Simulation summary

We ran HSE06 on r2SCAN geometries on an O atom (neighbours Ga at 1.84 Å (which has 4 O), Ga at 1.90 Å (5 O), Ga at 2.16 Å (4 O), Ga at 2.25 Å (5 O); 2.34 Å from the defect) at an O vacancy (charge +1; the missing O was bonded to 1 In, 2 Ga and 1 Zn; nearest metals Ga at 1.8 Å, Ga at 2.3 Å, In at 2.3 Å, Zn at 2.8 Å and Ga at 3.4 Å) in amorphous InGaZnO_x (In/Ga/Zn molar ratio 2/3/1) (remark: a learned potential made the glass; this form is never the stable one in HSE06) and found that its integrated s spin density within the atom's PAW sphere is 0.006 electrons and its np↑ − np↓ within the atomic PAW sphere is 0.042 electrons.
We ran LAK on r2SCAN geometries on an In atom (neighbours O at 2.12, 2.16, 2.18, 2.19, 2.20 and 2.24 Å; nearest metal In at 3.14 Å; 5.31 Å from the defect) at an O vacancy (charge +1; the missing O was bonded to 1 In and 3 Zn; nearest metals In at 2.2 Å, Zn at 2.2 Å, Zn at 2.3 Å, Zn at 2.5 Å and Zn at 3.7 Å) in amorphous InGaZnO_x (In/Ga/Zn molar ratio 2/1/2) (remark: a learned potential made the glass; it may ionize in a larger cell; this form is never the stable one in HSE06) and found that its integrated s spin density within the atom's PAW sphere is 0.003 electrons, its np↑ − np↓ within the atomic PAW sphere is 0.000 electrons and its d spin density integrated over the atom's PAW sphere is 0.000 electrons.
We ran HSE06 on r2SCAN geometries on an In atom (neighbours O at 2.07, 2.11, 2.18 and 2.21 Å; nearest metal Zn at 3.12 Å; 1.87 Å from the defect) with the most spin in its sphere at an O vacancy (charge +1; the missing O was bonded to 1 In and 3 Zn; nearest metals In at 1.9 Å, Zn at 2.2 Å, Zn at 2.5 Å, Zn at 2.5 Å and In at 3.3 Å) in amorphous In-Zn mixed oxide with a molar In-to-Zn ratio of 1:3 (remark: a learned potential made the glass; it may ionize in a larger cell; this form is never the stable one in HSE06) and found that its integrated s spin density within the atom's PAW sphere is 0.119 electrons, its np↑ − np↓ within the atomic PAW sphere is 0.064 electrons and its d spin density integrated over the atom's PAW sphere is 0.007 electrons.
When a Ga atom (neighbours O at 1.82, 1.85, 1.92, 1.98 and 2.20 Å; nearest metal Ga at 2.73 Å; 3.27 Å from the defect) at an O vacancy holding one H (charge 0; as H on metal; the missing O was bonded to 2 Ga and 2 Zn; nearest metals Zn at 1.8 Å, Ga at 1.9 Å, Zn at 2.2 Å, Ga at 2.3 Å and Ga at 3.2 Å) in amorphous Ga-Zn mixed oxide with a molar Ga-to-Zn ratio of 5:1 is calculated with HSE06 on r2SCAN geometries (remark: a learned potential made the glass; this form is never the stable one in HSE06), the integrated s spin density within the atom's PAW sphere is -0.002 electrons, the np↑ − np↓ within the atomic PAW sphere is -0.003 electrons and the d spin density integrated over the atom's PAW sphere is 0.000 electrons.
When an In atom (neighbours O at 2.09, 2.09, 2.12, 2.13 and 2.23 Å; nearest metal Ga at 2.98 Å; 2.83 Å from the defect) at interstitial H (charge 0; as H on metal; nearest metals Zn at 1.7 Å, In at 2.6 Å, In at 2.8 Å, In at 3.0 Å and Ga at 3.2 Å) in low-density a-InGaZnO4 (ρ = 4.75 g/cm³) is calculated with HSE06 on r2SCAN geometries (remark: a learned potential made the glass; the structure isn't a minimum in HSE06; this form is never the stable one in HSE06), the integrated s spin density within the atom's PAW sphere is -0.002 electrons, the np↑ − np↓ within the atomic PAW sphere is -0.002 electrons and the d spin density integrated over the atom's PAW sphere is 0.000 electrons.
We ran r2SCAN on an H atom (neighbours Ga at 1.56 Å (which has 2 O), Ga at 1.96 Å (4 O); nearest O at 2.30 and 2.50 Å) at an O vacancy holding one H (charge 0; as H on metal; the missing O was bonded to 1 Ga and 2 Zn; nearest metals Ga at 1.6 Å, Zn at 1.7 Å, Zn at 2.3 Å, Ga at 3.2 Å and Ga at 3.4 Å) in amorphous Ga-Zn mixed oxide with a molar Ga-to-Zn ratio of 1:1 (remark: a learned potential made the glass; this form is never the stable one in HSE06) and found that its integrated s spin density within the atom's PAW sphere is 0.041 electrons.
We ran LAK on r2SCAN geometries on an In atom (neighbours O at 2.09, 2.11, 2.11, 2.19 and 2.34 Å; nearest metal In at 3.05 Å; 2.17 Å from the defect) at an O vacancy (charge +1; the missing O was bonded to 2 In and 1 Ga; nearest metals Ga at 2.0 Å, In at 2.1 Å, In at 2.2 Å, Ga at 3.7 Å and In at 3.7 Å) in amorphous In-Ga mixed oxide with a molar In-to-Ga ratio of 1:1 (remark: a learned potential made the glass; this form is never the stable one in HSE06) and found that its integrated s spin density within the atom's PAW sphere is 0.016 electrons, its np↑ − np↓ within the atomic PAW sphere is 0.014 electrons and its d spin density integrated over the atom's PAW sphere is 0.006 electrons.
We ran r2SCAN on an In atom (neighbours O at 2.03, 2.04, 2.09 and 2.15 Å; nearest metal In at 3.22 Å; 2.35 Å from the defect) at an O vacancy (charge +1; the missing O was bonded to 2 In and 2 Zn; nearest metals Zn at 1.7 Å, In at 2.1 Å, Zn at 2.3 Å, In at 2.4 Å and In at 3.8 Å) in amorphous InGaZnO_x (In/Ga/Zn molar ratio 3/1/1) (remark: a learned potential made the glass; it may ionize in a larger cell; this form is never the stable one in HSE06) and found that its integrated s spin density within the atom's PAW sphere is 0.003 electrons, its np↑ − np↓ within the atomic PAW sphere is -0.001 electrons and its d spin density integrated over the atom's PAW sphere is 0.000 electrons.
We ran r2SCAN on a Ga atom (neighbours O at 1.81, 1.82 and 1.93 Å; nearest metal Ga at 2.65 Å; 1.89 Å from the defect) with the most spin in its sphere at an O vacancy holding one H (charge 0; as H on metal; the missing O was bonded to 1 In, 2 Ga and 1 Zn; nearest metals Ga at 1.7 Å, Ga at 1.9 Å, Zn at 1.9 Å, In at 2.6 Å and Ga at 3.2 Å) in amorphous In-Ga-Zn oxide (In:Ga:Zn = 1:3:6) (remark: a learned potential made the glass; this form is never the stable one in HSE06) and found that its integrated s spin density within the atom's PAW sphere is 0.054 electrons, its np↑ − np↓ within the atomic PAW sphere is 0.084 electrons and its d spin density integrated over the atom's PAW sphere is 0.014 electrons.
We ran HSE06 on r2SCAN geometries on an In atom (neighbours O at 2.04, 2.13, 2.15 and 2.52 Å; nearest metal Ga at 2.92 Å; 2.04 Å from the defect) with the most spin in its sphere at an O vacancy (charge +1; the missing O was bonded to 2 In, 1 Ga and 1 Zn; nearest metals In at 2.0 Å, In at 2.0 Å, Ga at 2.2 Å, Zn at 2.5 Å and Zn at 3.6 Å) in amorphous InGaZnO_x (In/Ga/Zn molar ratio 1/3/2) (remark: a learned potential made the glass; this form is never the stable one in HSE06) and found that its integrated s spin density within the atom's PAW sphere is 0.141 electrons, its np↑ − np↓ within the atomic PAW sphere is 0.072 electrons and its d spin density integrated over the atom's PAW sphere is 0.006 electrons.
When a Ga atom (neighbours O at 1.82, 1.84 and 1.93 Å; H at 1.60 Å; nearest metal Ga at 2.71 Å; 1.6 Å from the defect) at an O vacancy holding one H (charge 0; as H on metal; the missing O was bonded to 3 Ga; nearest metals Ga at 1.6 Å, Ga at 2.1 Å, Ga at 2.1 Å, Zn at 3.4 Å and Ga at 3.5 Å) in amorphous Ga-Zn oxide (Ga:Zn = 2:1) is calculated with r2SCAN (remark: a learned potential made the glass; this form is never the stable one in HSE06), the integrated s spin density within the atom's PAW sphere is 0.039 electrons, the np↑ − np↓ within the atomic PAW sphere is 0.043 electrons and the d spin density integrated over the atom's PAW sphere is 0.004 electrons.
We ran LAK on r2SCAN geometries on a Zn atom (neighbours O at 1.90, 1.97, 2.03 and 2.08 Å; nearest metal Zn at 2.99 Å; 3.94 Å from the defect) at interstitial H (charge 0; as H on metal; nearest metals Zn at 1.7 Å, Zn at 1.8 Å, Zn at 1.9 Å, Zn at 2.8 Å and Zn at 3.5 Å) in amorphous Ga-Zn oxide (Ga:Zn = 1:2) (remark: a learned potential made the glass; the structure isn't a minimum in HSE06; this form is never the stable one in HSE06) and found that its integrated s spin density within the atom's PAW sphere is -0.002 electrons, its np↑ − np↓ within the atomic PAW sphere is 0.003 electrons and its d spin density integrated over the atom's PAW sphere is 0.009 electrons.
When an O atom (neighbours In at 2.12 Å (which has 5 O), In at 2.16 Å (5 O), In at 2.20 Å (4 O), In at 2.30 Å (6 O); 2.41 Å from the defect) at an O vacancy (charge +1; the missing O was bonded to 3 In and 1 Zn; nearest metals In at 1.8 Å, In at 2.2 Å, Zn at 2.2 Å, In at 2.8 Å and In at 3.6 Å) in amorphous In-Zn mixed oxide with a molar In-to-Zn ratio of 2:1 is calculated with HSE06 on r2SCAN geometries (remark: a learned potential made the glass; it may ionize in a larger cell; this form is never the stable one in HSE06), the integrated s spin density within the atom's PAW sphere is 0.008 electrons and the np↑ − np↓ within the atomic PAW sphere is 0.045 electrons.
We ran r2SCAN on an O atom (neighbours Zn at 1.93 Å (which has 3 O), Zn at 1.94 Å (4 O), Zn at 1.98 Å (4 O), Zn at 2.00 Å (5 O); H at 2.22 Å; 2.22 Å from the defect) at an O vacancy holding two H (charge +1; as two H on metals; the missing O was bonded to 1 In and 3 Zn; nearest metals Zn at 1.8 Å, Zn at 1.9 Å, Zn at 2.1 Å, In at 2.6 Å and Ga at 3.2 Å) in amorphous InGaZnO_x (In/Ga/Zn molar ratio 1/1/4) (remark: a learned potential made the glass; this form is never the stable one in HSE06) and found that its integrated s spin density within the atom's PAW sphere is 0.005 electrons and its np↑ − np↓ within the atomic PAW sphere is 0.144 electrons.
When an In atom (neighbours O at 2.16, 2.20, 2.21, 2.24, 2.32 and 2.34 Å; nearest metal Ga at 3.06 Å; 2.68 Å from the defect) at an O vacancy holding one H (charge 0; as H on metal; the missing O was bonded to 1 In and 2 Ga; nearest metals In at 1.7 Å, Ga at 1.8 Å, In at 2.7 Å, Ga at 2.8 Å and Ga at 3.3 Å) in amorphous InGaZnO_x (In/Ga/Zn molar ratio 1/2/1) is calculated with r2SCAN (remark: a learned potential made the glass; it may ionize in a larger cell; this form is never the stable one in HSE06), the integrated s spin density within the atom's PAW sphere is 0.005 electrons, the np↑ − np↓ within the atomic PAW sphere is 0.000 electrons and the d spin density integrated over the atom's PAW sphere is 0.000 electrons.
We ran r2SCAN on an In atom (neighbours O at 2.14, 2.19, 2.19, 2.19, 2.21 and 2.22 Å; nearest metal Zn at 3.28 Å; 3.43 Å from the defect) at interstitial H (charge 0; as H on metal; nearest metals Zn at 1.8 Å, In at 2.0 Å, Zn at 3.1 Å, In at 3.1 Å and Zn at 3.1 Å) in amorphous InGaZnO_x (In/Ga/Zn molar ratio 4/2/3) (remark: a learned potential made the glass; the structure isn't a minimum in HSE06; this form is never the stable one in HSE06) and found that its integrated s spin density within the atom's PAW sphere is -0.002 electrons, its np↑ − np↓ within the atomic PAW sphere is -0.002 electrons and its d spin density integrated over the atom's PAW sphere is 0.000 electrons.
We ran HSE06 on r2SCAN geometries on an O atom (neighbours Ga at 1.86 Å (which has 3 O), Ga at 1.89 Å (4 O), Ga at 2.00 Å (4 O); 2.86 Å from the defect) at an O vacancy (charge +1; the missing O was bonded to 1 In and 2 Ga; nearest metals Ga at 1.5 Å, Ga at 2.1 Å, In at 2.2 Å, Ga at 3.4 Å and Ga at 3.4 Å) in amorphous In-Ga mixed oxide with a molar In-to-Ga ratio of 1:2 (remark: a learned potential made the glass; this form is never the stable one in HSE06) and found that its integrated s spin density within the atom's PAW sphere is 0.004 electrons and its np↑ − np↓ within the atomic PAW sphere is 0.075 electrons.
We ran LAK on r2SCAN geometries on an O atom (neighbours Zn at 1.87 Å (which has 3 O), Zn at 1.93 Å (3 O), Zn at 2.00 Å (4 O); 3.11 Å from the defect) at an O vacancy (charge +1; the missing O was bonded to 4 Zn; nearest metals Zn at 1.9 Å, Zn at 1.9 Å, Zn at 2.0 Å, Zn at 2.1 Å and Zn at 3.5 Å) in amorphous In-Zn mixed oxide with a molar In-to-Zn ratio of 1:5 (remark: a learned potential made the glass; it may ionize in a larger cell; this form is never the stable one in HSE06) and found that its integrated s spin density within the atom's PAW sphere is 0.007 electrons and its np↑ − np↓ within the atomic PAW sphere is 0.056 electrons.
We ran r2SCAN on an In atom (neighbours O at 2.06, 2.07, 2.13, 2.24 and 2.26 Å; nearest metal Zn at 3.00 Å; 4.82 Å from the defect) at an O vacancy (charge +1; the missing O was bonded to 2 In and 2 Zn; nearest metals In at 2.0 Å, Zn at 2.0 Å, In at 2.5 Å, Zn at 2.7 Å and Zn at 3.1 Å) in amorphous In-Ga-Zn oxide (In:Ga:Zn = 5:1:6) (remark: a learned potential made the glass; it may ionize in a larger cell; this form is never the stable one in HSE06) and found that its integrated s spin density within the atom's PAW sphere is 0.006 electrons, its np↑ − np↓ within the atomic PAW sphere is 0.002 electrons and its d spin density integrated over the atom's PAW sphere is 0.000 electrons.
We ran HSE06 on r2SCAN geometries on an O atom (neighbours Zn at 1.99 Å (which has 5 O), In at 2.15 Å (6 O), In at 2.16 Å (5 O); 3.19 Å from the defect) at an O vacancy holding one H (charge 0; as H on metal; the missing O was bonded to 1 In, 1 Ga and 2 Zn; nearest metals In at 2.0 Å, In at 2.0 Å, Zn at 2.1 Å, Ga at 2.6 Å and Zn at 3.3 Å) in amorphous In-Ga-Zn oxide (In:Ga:Zn = 1:1:2) (remark: a learned potential made the glass; it may ionize in a larger cell; this form is never the stable one in HSE06) and found that its integrated s spin density within the atom's PAW sphere is 0.006 electrons and its np↑ − np↓ within the atomic PAW sphere is 0.035 electrons.
We ran LAK on r2SCAN geometries on an In atom (neighbours O at 2.12, 2.18, 2.23, 2.24 and 2.32 Å; nearest metal Ga at 3.39 Å; 2.28 Å from the defect) at an O vacancy (charge +1; the missing O was bonded to 1 In and 2 Ga; nearest metals Ga at 1.8 Å, Ga at 2.1 Å, In at 2.3 Å, In at 3.1 Å and In at 3.5 Å) in amorphous In-Ga mixed oxide with a molar In-to-Ga ratio of 2:1 (remark: a learned potential made the glass; it may ionize in a larger cell; this form is never the stable one in HSE06) and found that its integrated s spin density within the atom's PAW sphere is 0.027 electrons, its np↑ − np↓ within the atomic PAW sphere is 0.013 electrons and its d spin density integrated over the atom's PAW sphere is 0.005 electrons.
When an In atom (neighbours O at 2.05, 2.06, 2.13, 2.24 and 2.55 Å; nearest metal In at 3.40 Å; 2.56 Å from the defect) at interstitial H (charge 0; as H on metal; nearest metals In at 2.2 Å, In at 2.6 Å, Ga at 2.6 Å, In at 2.7 Å and In at 3.0 Å) in amorphous InGaZnO_x (In/Ga/Zn molar ratio 4/1/1) is calculated with LAK on r2SCAN geometries (remark: a learned potential made the glass; the structure isn't a minimum in HSE06; this form is never the stable one in HSE06), the integrated s spin density within the atom's PAW sphere is -0.004 electrons, the np↑ − np↓ within the atomic PAW sphere is -0.002 electrons and the d spin density integrated over the atom's PAW sphere is 0.002 electrons.
We ran r2SCAN on an In atom (neighbours O at 2.06, 2.11, 2.14, 2.19, 2.23 and 2.49 Å; nearest metal Ga at 3.07 Å; 3.96 Å from the defect) at an O vacancy (charge +1; the missing O was bonded to 2 Ga; nearest metals Ga at 1.9 Å, Ga at 2.4 Å, Zn at 2.7 Å, Ga at 2.9 Å and Zn at 3.0 Å) in amorphous In-Ga-Zn oxide (In:Ga:Zn = 1:4:1) (remark: a learned potential made the glass; this form is never the stable one in HSE06) and found that its integrated s spin density within the atom's PAW sphere is 0.003 electrons, its np↑ − np↓ within the atomic PAW sphere is 0.000 electrons and its d spin density integrated over the atom's PAW sphere is 0.000 electrons.
When a Zn atom (neighbours O at 1.97, 2.01, 2.03 and 2.18 Å; nearest metal Ga at 2.98 Å; 2.59 Å from the defect) at interstitial H (charge 0; as H on metal; nearest metals Ga at 1.9 Å, Zn at 2.6 Å, Ga at 2.7 Å, Ga at 2.8 Å and In at 2.9 Å) in amorphous InGaZnO_x (In/Ga/Zn molar ratio 2/1/1) is calculated with HSE06 on r2SCAN geometries (remark: a learned potential made the glass; this form is never the stable one in HSE06), the integrated s spin density within the atom's PAW sphere is -0.002 electrons, the np↑ − np↓ within the atomic PAW sphere is -0.003 electrons and the d spin density integrated over the atom's PAW sphere is 0.001 electrons.